optB88-vdW//r2SCAN+rVV10 run on SiOCH model surface of methylated a-SiO2 (2.8 Si-CH3/nm², 1.4 OH/nm²), reaction O-[C3H9Si]* + Ru(EtCp)(NC4H4) → O-Ru(NC4H4)* + [C3H9Si]EtCp (Ru(EtCp)(NC4H4) = (ethylcyclopentadienyl)(pyrrolyl)ruthenium) at a full inhibitor layer of (dimethylamino)trimethylsilane (bound by SiMe3(NMe2) + H* → SiC3H9* + C2H7N; 0.7 per nm²), 1.45 nm² supercell (remark: not checked against measurements; a higher saddle may lie on the way; from a constrained structure, not a true saddle; one patch of a glass that a learned potential made; the slab may have a lower form) finished: apparent barrier (transition state vs. separated reactants) = 3.52 eV, Ea from the adsorbed state = 4.43 eV